DFT results

the AlHI₂* → AlI₂* + H* step on a η2-CuAl(001) slab with Al/Cu termination, Miller indices referred to axes b < c < a was studied in RPBE//rev-vdW-DF2 (remark: this method puts whole depositions too far uphill), where its energy of reaction with all species adsorbed separately equals 0.23 eV.